DFT-r2SCAN gives Hf₆MoPt (I4/mmm) a volume of 20 Å³ per atom.

DFT-r2SCAN gives TaCu₄Au (F4̄3m) a field gradient Vzz (Ta) of 0.00 ×10²¹ V/m², a field gradient Vzz (Cu) of -6.47 ×10²¹ V/m², a field gradient's asymmetry (Cu) of 0.00, a quadrupole coupling size (Cu) of 34.4 MHz, a highest NQR line (Cu) of 17.2 MHz and a field gradient Vzz (Au) of 0.00 ×10²¹ V/m².

r2SCAN+rVV10 predicts that Cs₃PaPu₂S₆ (C2/m) has a volume of 30 Å³ per atom.

r2SCAN+rVV10 predicts that Sr₂CaP₂ (Cmc2₁) has a distance to the next valence band of 0.03 eV.

DFT-r2SCAN predicts that YSc(AsO₄)₂ (I4̄m2) has a mean Bader charge (Y) of 2.32 e, a mean Bader charge (Sc) of 2.22 e, a mean Bader charge (As) of 2.84 e and a mean Bader charge (O) of -1.28 e.

DFT-r2SCAN predicts that Mg₂Hf₃Pt₃ (P6₃/mcm) has an energy of formation of -1.0 eV per atom.

r2SCAN+rVV10 predicts that C₂H₃O₃PPb (R3̄) has a mean electron mass of 9.30 electron masses.

DFT-r2SCAN predicts that spinel cadmium indium oxide has a bulk modulus of 147 GPa.

r2SCAN shifted to the HSE06 gap predicts that Li2HgZrF8 (I-4) has a refractive index at long wavelengths of 1.57, an electronic permittivity of 2.48, a refractive index at 589 nm of 1.59, a birefringence at long wavelengths of 0.017, a birefringence at 589 nm of 0.018 and a Abbe number of 65.

r2SCAN+rVV10 gives C₁₆H₁₆HgN₂O₈S₂ (P1̄) a nearest neighbours (H–C) of 1.08 Å, a nearest neighbours (C–O) of 1.23 Å, a nearest neighbours (N–O) of 1.24 Å, a nearest neighbours (C–C) of 1.38 Å, a nearest neighbours (C–S) of 1.77 Å and a nearest neighbours (Hg–S) of 2.44 Å.

DFT-r2SCAN predicts that ScPdSn (P6̄2c) has an electrons per atom (filled shells, Sc 3d) of 1.8, a band centre from the Fermi level (filled shells, Sc 3d) of -2.16 eV, an electrons per atom (filled shells, Pd 4d) of 9.3, a band centre from the Fermi level (filled shells, Pd 4d) of -3.76 eV, an electrons per atom (filled shells, Sn 5s) of 1.4 and a band centre from the Fermi level (filled shells, Sn 5s) of -8.01 eV.

DFT-r2SCAN gives Y₅Si₄ (P2₁/c) a nearest neighbours (Si–Si) of 2.43 Å and a nearest neighbours (Y–Si) of 2.85 Å.

r2SCAN+rVV10 gives C₁₅H₁₁NO₄ (P1̄) an energy of formation of -0.2 eV per atom.

DFT-r2SCAN predicts that YZrNbN₃ (P2₁/m) has an absorption of a small sphere in water (400 to 700 nm) of 12 μm²/μm³ and an absorption of a small sphere in water (700 to 1350 nm) of 8.2 μm²/μm³.

DFT-r2SCAN predicts that CoPt₅Sb (P4/mmm) has a mean Bader charge (Co) of 0.83 e, a mean Bader charge (Pt) of -0.35 e and a mean Bader charge (Sb) of 0.94 e.

r2SCAN+U+rVV10 predicts that Ag3MoBr2Cl6 (C2/m) has an electrons per atom (filled shells, Cl 3p) of 5.4 and a band centre from the Fermi level (filled shells, Cl 3p) of -2.84 eV.